With r2SCAN+rVV10, we obtain for the etch step (*Si)2(*SiCl)SnCl → the surface without it + SnCl2(g) (SnCl2 leaving, with its neighbour's Cl; Sn in place of the reacting Si atom) on dimerized Si(100)-(2×1) with one terminal Si-Cl bond per dimer atom (1.18 nm² cell) (remark: for the first to leave a perfect terrace; other bonds change too) a change in the cell's outward dipole (after the step, with any gaseous product gone, from the surface before the step) of 0.13 e Å. Calculations on the etch step (*Ge)GeH2F + HCl(g) → *GeH + GeH2ClF(g) (HCl breaking the last Ge-Ge back bond) on (111)-oriented germanium in which every top surface atom carries one H atom (1.25 nm² cell) with r2SCAN+rVV10 yield a change in the cell's outward dipole (at the transition state, from the surface before the step) of -0.14 e Å, a Hirshfeld charge of the reacting Cl atom (at the transition state) of -0.23 e, a Hirshfeld charge of the reacting H atom (at the transition state) of -0.02 e and a change in the cell's outward dipole (after the step, with any gaseous product gone, from the surface before the step) of 0.09 e Å. Calculations on the reaction O-Zr(C5H5)(NMe2)(OH)* + H2O → O-Zr(C5H5)(OH)2* + HNMe2 (co-reactant's ligand exchange; following O-H* + ZrCp(NMe2)3 → O-Zr(C5H5)(NMe2)2* + HNMe2 and then O-Zr(C5H5)(NMe2)2* + H2O → O-Zr(C5H5)(NMe2)(OH)* + HNMe2; the grafted Zr is bonded to one O of the surface) on (101) surface of α-cristobalite SiO2 with 4.9 Q³ silanols per nm² (1.63 nm² cell) with r2SCAN+rVV10 yield a change in the cell's outward dipole (after the step, with any gaseous product gone, from the surface before the step) of -0.10 e Å.